Calculated properties

Task: estimate the harmonic transition-state theory on optB88-vdW//rev-vdW-DF2 result for the decomposition AlH₃Br* → AlH₃* + Br* over Al-terminated γ-TiAl(110) (remark: the same calculation in rev-vdW-DF2 missed its lab check on barriers; a bond is so stretched that an adsorbate may be little more than its pieces).
Answer: log10 of the forward rate constant in s⁻¹ (200 °C) 6.8, log10 of the forward rate constant in s⁻¹ (300 °C) 7.9 and log10 of the forward rate constant in s⁻¹ (400 °C) 8.7

Q: What does harmonic transition-state theory on optB88-vdW//rev-vdW-DF2 give for the reaction Ru(CH2CCH2)* → Ru* + CH2CCH2* on Ru(0001) (remark: the same calculation in rev-vdW-DF2 missed its lab check on barriers)?
A: The log10 of the forward rate constant in s⁻¹ (200 °C) is 11.1, the log10 of the forward rate constant in s⁻¹ (300 °C) is 11.5, the log10 of the forward rate constant in s⁻¹ (400 °C) is 11.8 and the log10 of the backward rate constant in s⁻¹ (300 °C, per site at unit coverages) is 10.3.

Task: estimate the harmonic transition-state theory on optB88-vdW//rev-vdW-DF2 result for *TiI₄ + *AlI₃ → *AlI₄ + *TiI₃ on Al-terminated Al₃Ti(110) (remark: the same calculation in rev-vdW-DF2 missed its lab check on barriers; the program warned about an electronic state; close to its periodic image, so may depend on the cell's size; only an estimate, as no saddle converged; further bonds break past the saddle).
Answer: log10 of the forward rate constant in s⁻¹ (200 °C, per site at unit coverages) -1.6, log10 of the forward rate constant in s⁻¹ (300 °C, per site at unit coverages) 1.0 and log10 of the forward rate constant in s⁻¹ (400 °C, per site at unit coverages) 2.9

Task: estimate the harmonic transition-state theory on rev-vdW-DF2 result for CH₂COH* → CH₂CO* + H* on Ir(111) (remark: this method missed its lab check on barriers).
Answer: log10 of the forward rate constant in s⁻¹ (200 °C) 8.3, log10 of the forward rate constant in s⁻¹ (300 °C) 9.1, log10 of the forward rate constant in s⁻¹ (400 °C) 9.7 and log10 of the backward rate constant in s⁻¹ (300 °C, per site at unit coverages) 7.8

Task: estimate the harmonic transition-state theory on r2SCAN+rVV10//rev-vdW-DF2 result for the reaction MoO2Br2* + B* → MoO2Br* + BBr* on Mo(110) (remark: the same calculation in rev-vdW-DF2 missed its lab check on barriers).
Answer: log10 of the forward rate constant in s⁻¹ (200 °C, per site at unit coverages) 1.1, log10 of the forward rate constant in s⁻¹ (300 °C, per site at unit coverages) 3.1, log10 of the forward rate constant in s⁻¹ (400 °C, per site at unit coverages) 4.6 and log10 of the backward rate constant in s⁻¹ (300 °C, per site at unit coverages) 9.3

Task: estimate the harmonic transition-state theory on rev-vdW-DF2 result for the reaction Al(CH2CHCH2)(N(CH3)2)2* → Al(CH2CHCH2)(N(CH3)2)* + N(CH3)2* on Al/Rh-terminated RhAl(110) (remark: this method missed its lab check on barriers).
Answer: log10 of the forward rate constant in s⁻¹ (200 °C) 5.0, log10 of the forward rate constant in s⁻¹ (300 °C) 6.7, log10 of the forward rate constant in s⁻¹ (400 °C) 7.8, log10 of the backward rate constant in s⁻¹ (300 °C, per site at unit coverages) 7.3 and log10 of the reaction probability per collision from the gas (300 °C) 0.0

Q: What does harmonic transition-state theory on RPBE//rev-vdW-DF2 give for the surface reaction RhF* → Rh* + F* on the Si-terminated MnP-type RhSi(011) surface (axes b < a < c) (remark: a bond is so stretched that an adsorbate may be little more than its pieces)?
A: The log10 of the forward rate constant in s⁻¹ (200 °C) is 9.6, the log10 of the forward rate constant in s⁻¹ (300 °C) is 10.1 and the log10 of the forward rate constant in s⁻¹ (400 °C) is 10.4.

Q: What does harmonic transition-state theory on RPBE//rev-vdW-DF2 give for SiCl₂OH(ads) → SiCl₂(ads) + OH(ads) on Mo₃Si(110) with Si termination?
A: The log10 of the forward rate constant in s⁻¹ (200 °C) is 5.7, the log10 of the forward rate constant in s⁻¹ (300 °C) is 6.9, the log10 of the forward rate constant in s⁻¹ (400 °C) is 7.7 and the log10 of the backward rate constant in s⁻¹ (300 °C, per site at unit coverages) is 9.0.

Q: What does harmonic transition-state theory on rev-vdW-DF2 give for the reaction MoF5* + Si* → MoF4* + SiF* on Si-terminated hexagonal MoSi2(10-11) (remark: this method missed its lab check on barriers; the surface itself rearranges; further bonds break past the saddle)?
A: The log10 of the forward rate constant in s⁻¹ (200 °C, per site at unit coverages) is 3.7, the log10 of the forward rate constant in s⁻¹ (300 °C, per site at unit coverages) is 5.4, the log10 of the forward rate constant in s⁻¹ (400 °C, per site at unit coverages) is 6.6 and the log10 of the backward rate constant in s⁻¹ (300 °C, per site at unit coverages) is -0.9.

Task: estimate the harmonic transition-state theory on rev-vdW-DF2 result for the reaction Al(CH3)Cl* → Al(CH3)* + Cl* on Cu(111) (remark: this method missed its lab check on barriers; the saddle has no imaginary mode on a rigid slab).
Answer: log10 of the forward rate constant in s⁻¹ (200 °C) 9.6, log10 of the forward rate constant in s⁻¹ (300 °C) 10.1, log10 of the forward rate constant in s⁻¹ (400 °C) 10.5 and log10 of the backward rate constant in s⁻¹ (300 °C, per site at unit coverages) 12.0

Q: What does harmonic transition-state theory on RPBE//rev-vdW-DF2 give for SiClF₂* dissociation into SiF₂* and Cl* on the Si-terminated C49-TiSi₂(021) surface (a < c < b) (remark: no saddle was found on the path)?
A: The log10 of the forward rate constant in s⁻¹ (200 °C) is 8.8, the log10 of the forward rate constant in s⁻¹ (300 °C) is 9.6, the log10 of the forward rate constant in s⁻¹ (400 °C) is 10.2 and the log10 of the backward rate constant in s⁻¹ (300 °C, per site at unit coverages) is 7.3.

Q: What does harmonic transition-state theory on optB88-vdW//rev-vdW-DF2 give for CH₂CC* + O* → CHCC* + OH* on Co(0001) (remark: the same calculation in rev-vdW-DF2 missed its lab check on barriers)?
A: The log10 of the forward rate constant in s⁻¹ (200 °C, per site at unit coverages) is -0.1, the log10 of the forward rate constant in s⁻¹ (300 °C, per site at unit coverages) is 2.1, the log10 of the forward rate constant in s⁻¹ (400 °C, per site at unit coverages) is 3.7 and the log10 of the backward rate constant in s⁻¹ (300 °C, per site at unit coverages) is 6.1.

Task: estimate the harmonic transition-state theory on rev-vdW-DF2 result for the surface step AlH₃Cl* + Cu* ⟶ AlH₂Cl* + CuH* on θ-CuAl₂(001) terminated by Al (remark: this method missed its lab check on barriers; the surface itself rearranges; the saddle has no imaginary mode on a rigid slab).
Answer: log10 of the forward rate constant in s⁻¹ (200 °C, per site at unit coverages) 10.2, log10 of the forward rate constant in s⁻¹ (300 °C, per site at unit coverages) 10.7 and log10 of the forward rate constant in s⁻¹ (400 °C, per site at unit coverages) 11.0

Q: What does harmonic transition-state theory on r2SCAN+rVV10//rev-vdW-DF2 give for the reaction Mo(C6H6)* → Mo* + C6H6* on Mo/N-terminated β-Mo2N(001) (remark: the same calculation in rev-vdW-DF2 missed its lab check on barriers; DFT didn't follow the whole path)?
A: The log10 of the forward rate constant in s⁻¹ (200 °C) is 5.3, the log10 of the forward rate constant in s⁻¹ (300 °C) is 6.4, the log10 of the forward rate constant in s⁻¹ (400 °C) is 7.2 and the log10 of the backward rate constant in s⁻¹ (300 °C, per site at unit coverages) is 5.6.

Task: estimate the harmonic transition-state theory on rev-vdW-DF2 result for the reaction C2H2* → 2 CH* on Rh(111) precovered with 23.8 B per nm² (1.01 nm² cell) (remark: this method missed its lab check on clean surfaces' barriers; the surface itself rearranges; the layer rearranges into a lower form than its reference; the layer has a lower arrangement that the search missed; counts from the reactant's rearranged layer; the top may be too high, as its layer is in a higher form than the reactant's).
Answer: log10 of the forward rate constant in s⁻¹ (200 °C) 2.2, log10 of the forward rate constant in s⁻¹ (300 °C) 4.0, log10 of the forward rate constant in s⁻¹ (400 °C) 5.3 and log10 of the backward rate constant in s⁻¹ (300 °C, per site at unit coverages) 1.8

Task: estimate the harmonic transition-state theory on optB88-vdW//rev-vdW-DF2 result for CH₃CH(CH₃)NCHCNC(CH₃)CH₃* → CH₃CH(CH₃)NCHCNC(CH₂)CH₃* + H* on Ni(111) (remark: the same calculation in rev-vdW-DF2 missed its lab check on barriers).
Answer: log10 of the forward rate constant in s⁻¹ (200 °C) 3.8, log10 of the forward rate constant in s⁻¹ (300 °C) 5.2, log10 of the forward rate constant in s⁻¹ (400 °C) 6.2 and log10 of the backward rate constant in s⁻¹ (300 °C, per site at unit coverages) 6.8